DFT results

ωB97M-V//ωB97X-D3(BJ) gives gaseous Ru(CO)2(NCMe) (name: (acetonitrile)dicarbonylruthenium) (remark: not checked against measurements) an adiabatic electron affinity of 1.29 eV.
hybrid DFT (HSE06) gives P_{i} in B4C [Cm, monoclinic] (remark: a lower state may be missing; the host's gap may be too narrow; this method missed its lab check) a transition level above valence band (+3/+1) of 0.50 eV, a transition level below conduction band (+3/+1) of 3.31 eV, a transition level above valence band (+1/0) of 1.25 eV and a transition level below conduction band (+1/0) of 2.56 eV.
r2SCAN on HSE06 geometries gives the (Fe_{Ga} + P_{N}) complex in hexagonal GaN (charge +1, spin 2, about C3v symmetry, nucleus: N with 1 Fe at 1.91 Å and 3 Ga at 1.96 to 1.98 Å, 1.91 Å from the atom with the most spin, mean of 3 alike) (remark: may be spin-contaminated) a quadrupole coupling eQVzz/h of ¹⁴N of 0.61 MHz and a net spin on the atom (in its Voronoi cell) of 0.153 electrons.
DFT (r2SCAN) predicts that the (C_{O} + Nb_{Zr}) complex in monoclinic ZrO2 [P21/c, monoclinic] (net charge +3, at the O lattice position having 3 Zr atoms 2.05 to 2.16 Å away) (remark: such values missed their lab check) has an initial-state O 1s binding-energy shift from the perfect crystal (mean over 2 atoms 1.7 Å from the defect's centre) of 2.24 eV, an initial-state O 1s binding-energy shift from the perfect crystal (one atom 2.3 Å from the defect's centre) of 1.21 eV, an initial-state O 1s binding-energy shift from the perfect crystal (one atom 2.6 Å from the defect's centre) of 1.12 eV, an initial-state O 1s binding-energy shift from the perfect crystal (one atom 2.9 Å from the defect's centre) of 1.10 eV, an initial-state O 1s binding-energy shift from the perfect crystal (one atom 3.1 Å from the defect's centre) of 0.47 eV and an initial-state O 1s binding-energy shift from the perfect crystal (one atom 3.3 Å from the defect's centre, the lower in value of 2 sorts there) of 0.44 eV.